compound & space group & case & functional & remark & result & observed \\
\hline
hexavanadium tridecaoxide & C2/m & - & B3LYP & - & elastic constant C33 191 GPa; elastic constant C44 62.8 GPa; elastic constant C66 55.5 GPa & - \\
nickel monoxide & Fm-3m & structure from r2SCAN relaxation & HSE & on the structure from r²SCAN, of the electrons alone, at long wavelengths & refractive index 2.26; birefringence 0.000 & refractive index 2.37 (293 K), size of the birefringence 0.003 (at 590 nm, thin layer, single antiferromagnetic domain below Néel temperature, optic axis [111], approximate) \\